gaseous In2(C8H18As)2(Et)4 in the saturated vapor over solid In2(C8H18As)2(Et)4 (C8H18As has SMILES CC(C)(C)[As-]C(C)(C)C), molecular crystal, space group P2/c, 2 formula units per primitive cell by r2SCAN-D4//rev-vdW-DF2 (remark: the same calculation in rev-vdW-DF2 missed its lab check on differences between like compounds; melting and decomposition are ignored; this method overstates metal-organics' vapor pressures, on average over tenfold) => mole fraction in the saturated vapor at a total pressure of 1 Torr 1
gaseous GaC6H16NO in the saturated vapor over solid Ga2(C2H6NO)2(Et)4 (C2H6NO has SMILES NCC[O-]), P21/c molecular solid, 2 f.u. in each primitive cell, hypothetical packing borrowed from the analogous aluminum compound by r2SCAN+rVV10//rev-vdW-DF2 (remark: the same calculation in rev-vdW-DF2 missed its lab check on differences between like compounds; melting and decomposition are ignored; the molecule's bonding changes as it leaves the crystal) => mole fraction in the saturated vapor at a total pressure of 1 Torr 0.25